r2SCAN meta-GGA run on Si dangling bond (backed by two N and one O) with added Cl near the interface of SiO2 on Si3N4, 0.7 Å deep in a-Si3N4, measured from interface 2 (remark: one site in one model; shallow levels aren't counted; a lower structure may be missing) finished: q for E_VBM ≤ EF ≤ E_CBM in a-Si3N4 = 0.00 e